{"compound": "hydroxylated (101) face of α-cristobalite SiO2 with 4.9 OH nm⁻² present as single silanols", "system": "band of the Si-O stretch of OH bonded to Si (mixed with the motion of the slab's own bonds; bend of OH bonded to Si; 5 modes per cell) at the reacting site before the step O-Ru(C5H5)* + HCOOH → O-Ru(O2CH)* + CpH (earlier: RuCp2 binds at O-H and loses Cp as CpH), 1.6 nm² cell", "method": "r²SCAN+rVV10", "remark": "such values missed their lab check in r2SCAN+rVV10", "intensity-weighted band center in the harmonic approximation [cm-1]": 919, "harmonic frequency of the deuterated isotopologue (D replacing H) [cm-1]": 909}